DFT results

According to PBEsol on rescaled r2SCAN geometries, a suspended (100)-oriented film, 1.75 nm in thickness, of CoSi (space group #198) (32 atomic layers, both faces Co/Si-terminated and cut 0.87 Å above the next Co/Si layer, 300 K, current along the less conductive in-plane <100> axis) (remark: not checked against measurements; functionals differ widely on its moments) has a ballistic conductance per width of 4.47 G₀/nm, a ballistic conductance per cross-sectional area of 0.197 ×10¹⁵ S/m², a ratio to the bulk's ballistic conductance per area of 2.61 and a ratio to the bulk's conductivity (at the same constant relaxation time) of 2.17.
According to r2SCAN, a suspended (111)-oriented film, 0.66 nm in thickness, of Rh (space group #225) (3 atomic layers, with 8 F atoms/nm² adsorbed in an ordered layer on the top face, 300 K, current along [10-1]) (remark: not checked against measurements) has a ballistic conductance per width of 13.4 G₀/nm, a ballistic conductance per cross-sectional area of 1.58 ×10¹⁵ S/m², a ratio to the bulk's ballistic conductance per area of 0.681, a ratio to the bulk's conductivity (at the same constant relaxation time) of 0.474 and a ratio to the clean film's ballistic conductance (along the same crystal direction) of 0.758.
According to PBEsol on rescaled r2SCAN geometries, a suspended (110)-oriented film, 0.51 nm in thickness, of Cu (space group #225) (4 atomic layers, 300 K, current along [1-10]) (remark: not checked against measurements) has a ballistic conductance per width (Fermi level shifted by -0.2 eV) of 8.44 G₀/nm, a ballistic conductance per width (Fermi level shifted by -0.1 eV) of 8.75 G₀/nm, a ballistic conductance per width (Fermi level shifted by +0.1 eV) of 9.23 G₀/nm and a ballistic conductance per width (Fermi level shifted by +0.2 eV) of 9.48 G₀/nm.
According to PBEsol on rescaled r2SCAN geometries, a suspended (110)-oriented film, 0.67 nm in thickness, of W (space group #229) (3 atomic layers, with 7 Cl atoms/nm² adsorbed in an ordered layer on the top face, 300 K, current along [1-1-1]) (remark: not checked against measurements; the adsorbed atoms are so close that they probably repel and overlap) has a ballistic conductance per width (Fermi level shifted by -0.2 eV) of 9.26 G₀/nm, a ballistic conductance per width (Fermi level shifted by -0.1 eV) of 8.98 G₀/nm, a ballistic conductance per width (Fermi level shifted by +0.1 eV) of 9.44 G₀/nm and a ballistic conductance per width (Fermi level shifted by +0.2 eV) of 8.93 G₀/nm.
According to RPBE on rescaled r2SCAN geometries, a suspended (111)-oriented film, 0.71 nm in thickness, of Al3Sc (space group #221) (3 atomic layers, 300 K, current along [10-1]) (remark: not checked against measurements) has a ballistic conductance per width of 3.24 G₀/nm, a ballistic conductance per cross-sectional area of 0.350 ×10¹⁵ S/m², a ratio to the bulk's ballistic conductance per area of 0.623 and a ratio to the bulk's conductivity (at the same constant relaxation time) of 0.293.
According to RPBE on rescaled r2SCAN geometries, a suspended (111)-oriented film, 3.07 nm in thickness, of CoSi2 (space group #225) (30 atomic layers, both faces Si-terminated and cut 0.77 Å above the next Co layer, with 8.2 H atoms/nm² adsorbed in an ordered layer on the top face, 300 K, current along [10-1]) (remark: not checked against measurements) has a ballistic conductance per width of 27.2 G₀/nm, a ballistic conductance per cross-sectional area of 0.678 ×10¹⁵ S/m², a ratio to the bulk's ballistic conductance per area of 0.866, a ratio to the bulk's conductivity (at the same constant relaxation time) of 0.716 and a ratio to the clean film's ballistic conductance (along the same crystal direction) of 0.925.
According to PBEsol on rescaled r2SCAN geometries, a free-standing 0.41 nm thick (110) film of Ir (space group Fm-3m) (3 atomic layers, 300 K, current along [1-10]) (remark: not checked against measurements) has a ballistic conductance per width of 8.57 G₀/nm, a ballistic conductance per cross-sectional area of 1.63 ×10¹⁵ S/m², a ratio to the bulk's ballistic conductance per area of 0.799 and a ratio to the bulk's conductivity (at the same constant relaxation time) of 0.625.
According to PBEsol + non-self-consistent spin-orbit coupling on rescaled r2SCAN geometries, a free-standing 2.9 nm thick (110) film of Mo (space group Im-3m) (13 atomic layers, 300 K, current along [001]) (remark: not checked against measurements) has a ballistic conductance per width (Fermi level shifted by -0.2 eV) of 46.1 G₀/nm, a ballistic conductance per width (Fermi level shifted by -0.1 eV) of 47.8 G₀/nm, a ballistic conductance per width (Fermi level shifted by +0.1 eV) of 51.2 G₀/nm and a ballistic conductance per width (Fermi level shifted by +0.2 eV) of 54.8 G₀/nm.
According to r2SCAN, a suspended (100)-oriented film, 0.68 nm in thickness, of Mo3Al (space group #223) (5 atomic layers, both faces Al/Mo-terminated, 300 K, current along the less conductive in-plane <100> axis) (remark: not checked against measurements; magnetic here, unlike the bulk, perhaps spuriously; functionals differ widely on its moments) has a ballistic conductance per width (Fermi level shifted by -0.2 eV) of 6.91 G₀/nm, a ballistic conductance per width (Fermi level shifted by -0.1 eV) of 6.31 G₀/nm, a ballistic conductance per width (Fermi level shifted by +0.1 eV) of 5.71 G₀/nm and a ballistic conductance per width (Fermi level shifted by +0.2 eV) of 6.09 G₀/nm.
At the RPBE on rescaled r2SCAN geometries level, a suspended (100)-oriented film, 0.72 nm in thickness, of NiAl (space group #221) (5 atomic layers, both faces Al-terminated, with 6.1 F atoms/nm² adsorbed in an ordered layer on the top face, 300 K, current along [011]) (remark: not checked against measurements) shows a ballistic conductance per width of 8.00 G₀/nm, a ballistic conductance per cross-sectional area of 0.850 ×10¹⁵ S/m², a ratio to the bulk's ballistic conductance per area of 0.853 and a ratio to the bulk's conductivity (at the same constant relaxation time) of 0.860.
At the r2SCAN level, a suspended (110)-oriented film, 0.94 nm in thickness, of Nb (space group #229) (4 atomic layers, 300 K, current along [1-1-1]) (remark: not checked against measurements) shows a ballistic conductance per width of 16.2 G₀/nm, a ballistic conductance per cross-sectional area of 1.34 ×10¹⁵ S/m², a ratio to the bulk's ballistic conductance per area of 0.722 and a ratio to the bulk's conductivity (at the same constant relaxation time) of 0.598.
According to PBEsol on rescaled r2SCAN geometries, a suspended (100)-oriented film, 0.75 nm in thickness, of RuAl (space group #221) (5 atomic layers, both faces Al-terminated, with 5.6 O atoms/nm² adsorbed in an ordered layer on the top face, 300 K, current along [011]) (remark: not checked against measurements) has a ballistic conductance per width of 5.68 G₀/nm, a ballistic conductance per cross-sectional area of 0.592 ×10¹⁵ S/m², a ratio to the bulk's ballistic conductance per area of 0.432, a ratio to the bulk's conductivity (at the same constant relaxation time) of 0.329 and a ratio to the clean film's ballistic conductance (along the same crystal direction) of 1.22.